SnGeTe2 (space group Pm), (10-1) surface plane / r2SCAN+rVV10 / surface formation energy: 0.38 J/m2
RbBaPdTaO6 (space group F-43m), neutral O vacancy, O-rich / r2SCAN+rVV10 / E_form: 2.13 eV